Computed values

DFT-LDA run on ScGe₂NbO₆ (No. 38) finished: volume = 12.8 Å³ per atom
PET-MAD-S 1.6 (machine-learned potential) run on AlTlSb2 (I-42d) finished: elastic constant C44 = 29.65 GPa, Poisson's ratio (Hill average) = 0.290, longitudinal speed of sound in a polycrystal = 3.518 km/s, transverse speed of sound in a polycrystal = 1.914 km/s, elastic Debye temperature = 197.8 K